Computed values

monoclinic HfO2 (P21/c), W on Hf's site next to interstitial O by hybrid DFT (HSE06) (remark: W_Hf–O_i(+2) is lower with its parts further apart) => pairing energy for W_Hf²⁺ + Oᵢ⁰ -> (W_Hf–Oᵢ)²⁺ (energy cost of separating the pair) -0.24 eV